Formula & Symmetry & Case & Functional & ΔE$_{f}$ [eV] \\
\hline
WMoS3Te & P3m1 & neutral S vacancy (site 5 of 6), 36-atom cell, from the pure elements & SevenNet-0+D3(BJ) (machine-learned potential) & 3.54 \\